Calculated properties

formula  symmetry  system  method  remark  result
LuFe₂CoC  P4/mmm  -  GGA-PBEsol  -  V/N 11.3 A^3/atom
HgCd₃Se₃Te  P3m1  -  GGA-PBEsol  -  calculated band gap 0.00 eV
MoW₃S₃Se₅  P3m1  -  rev-vdW-DF2  -  ΔE_f -0.71 eV atom⁻¹
ScSiS₃  R3̄  -  CAM-B3LYP  -  calculated band gap 4.98 eV
Hg₂SiSe₄  I4̄2m  -  DD-RSH-CAM  -  calculated band gap 1.70 eV
ordered Sr₀.₅Ca₀.₅F₂  Cmcm  -  HSE06+BSE  -  ground-state direct-exciton binding energy 1.641 eV; energy of the lowest optically active exciton 5.807 eV; refractive index at 589 nm including excitonic effects 1.458
K5AgO2Se  P4/mmm  +1% uniaxial strain along [001]  r²SCAN  doubtful  electron band mass 0.64 m_e
V₂SnO₆  P3̄1m  collinear AFM, moments changing sign from one (0001) plane to the next  PBEsol+SOC  doubtful: it includes the strain energy of another functional's geometry  ΔE with respect to the FM-initialized state 7.81 meV per V atom
PbGe₂H₆  C2/m  -  r²SCAN  -  average distance from the H site to its first coordination shell 1.601 Å
ZrHfGaC  P3m1  -  MACE-MPA-0 (machine-learned potential)  -  frequency of the lowest Γ-point optical mode (negative values denote imaginary frequencies) 33.03 cm⁻¹
Fe3Si  Fm-3m  +1.2% uniaxial strain along [001]  PET-OMat-S (machine-learned potential)  -  strain energy E_s 0.625 meV per atom; uniaxial stress (+ tensile, − compressive) 1.591 GPa
W₄SiC  P4/mcc  -  GGA-PBEsol  -  density of states N(E) averaged over approximately E_F ± 0.4 eV 0.527 states/eV per atom